First-principles data

Q: What does r2SCAN+rVV10 give for BaCrSe2 (P4/nmm, tetragonal)?
A: The volume is 27 Å³ per atom.